Q: What does LDA give for the point defect Cu_Si^0 (3-fold site) in orthorhombic Ca2Cu4LaSi4 [No. 71] (33-atom simulation cell, with respect to the elemental phases) (remark: doubtful: it includes the strain energy of another functional's geometry)?
A: The formation energy is 1.34 eV.

Q: What does PET-OMat-S (machine-learned potential) give for the point defect Sb_Se (site 1 of 4) in hexagonal GaIn3Se4 [No. 187] (sublattice concentration 1/24) (remark: doubtful: it includes the strain energy of another functional's geometry)?
A: The ΔE_sub is 1.44 eV.